{"formula": "silver chromium telluride AgCr2Te4", "sg": "#227", "case": "(311) surface plane", "xc": "r2SCAN", "workfunction [eV]": 5.13}